Computed values

Compound, Space group, Case, Theory, Result
Cd₃Ir₃Nb₂, R3̄m, 1/1 superlattice, optPBE-vdW, density of states within about 0.4 eV of the Fermi level 0.815 states/eV per atom
Pt₂Si₄TiZr, Amm2, 1/1 superlattice, vdW-DF2, density of states within about 0.4 eV of the Fermi level 0.323 states/eV per atom
YLa3O, Pm-3m, -, DFT-HSE06, density of states within about 0.4 eV of the Fermi level 0.768 states/eV per atom
CrW₄, R3̄m, -, DFT-r2SCAN, density of states within about 0.4 eV of the Fermi level 0.522 states/eV per atom
Fe₂NbNi₄Ta, P4/mmm, 1/1 superlattice, OFR2, density of states within about 0.4 eV of the Fermi level 0.632 states/eV per atom; spin polarisation near the Fermi level -61.68 %; largest spin moment on one atom 1.057 μB
Ni6CuAu, P2/m, 1 + 1 superlattice, TM, density of states within about 0.4 eV of the Fermi level 1.198 states/eV per atom; spin polarisation near the Fermi level -61.46 %; largest spin moment on one atom 0.604 μB
Al₃CoNi₂Pt₂, R3m, -, DFT-r2SCAN, density of states within about 0.4 eV of the Fermi level 0.837 states/eV per atom; spin polarisation near the Fermi level -44.86 %; largest spin moment on one atom 1.870 μB
PbS₃Ti, Pm3̄m, -, SCAN, density of states within about 0.4 eV of the Fermi level 0.244 states/eV per atom
Cu₂InSn, P3̄m1, 4/4 superlattice, DFT (LDA), density of states within about 0.4 eV of the Fermi level 0.360 states/eV per atom
rock-salt AsIn, Fm3̄m, -, DFT-HSE06, density of states within about 0.4 eV of the Fermi level 0.437 states/eV per atom
bct Sn, I4/mmm, -, HSE12s, density of states within about 0.4 eV of the Fermi level 0.481 states/eV per atom
TiP-type CMo, -, -, DFT (LDA), density of states within about 0.4 eV of the Fermi level 0.398 states/eV per atom
Ag₂CdPdY₄, P4/nmm, 2/2 superlattice, DFT-HSE06, density of states within about 0.4 eV of the Fermi level 0.497 states/eV per atom
CdMgSeTe, Cm, 2/2 superlattice, DFT-HSE06, density of states within about 0.4 eV of the Fermi level 0.045 states/eV per atom
PbSnTe₂, P6̄m2, 2/2 superlattice, r2SCAN+rVV10, density of states within about 0.4 eV of the Fermi level 0.130 states/eV per atom
CoCu₂La₂NiSi₄, P2₁/m, 2/2 superlattice, DFT-PBEsol, density of states within about 0.4 eV of the Fermi level 0.528 states/eV per atom
InSn, P4/mmm, 3/3 superlattice, DFT-HSE06, density of states within about 0.4 eV of the Fermi level 0.405 states/eV per atom
AlGaNi₃Ta, Pmmm, 1/1 superlattice, r2SCAN-L, density of states within about 0.4 eV of the Fermi level 0.669 states/eV per atom
AgAu₂Bi₂In, P4̄m2, -, DFT-PBEsol, density of states within about 0.4 eV of the Fermi level 0.383 states/eV per atom
Al₂CoNiTi, Pm, 1/1 superlattice, DFT-PBEsol, density of states within about 0.4 eV of the Fermi level 0.931 states/eV per atom; spin polarisation near the Fermi level -9.82 %; largest spin moment on one atom 0.641 μB
AuCaCoGeSi, Imm2, 1/1 superlattice, HSEsol, density of states within about 0.4 eV of the Fermi level 0.287 states/eV per atom; spin polarisation near the Fermi level -9.01 %; largest spin moment on one atom 1.931 μB
CuNi₅Sb₂, R3̄m, -, DFT (LDA), density of states within about 0.4 eV of the Fermi level 0.633 states/eV per atom
Al₂NiPtZr₈, P422, -, DFT-PBEsol, density of states within about 0.4 eV of the Fermi level 1.270 states/eV per atom
Y3AsTe2, P-3m1, -, DFT (LDA), density of states within about 0.4 eV of the Fermi level 0.491 states/eV per atom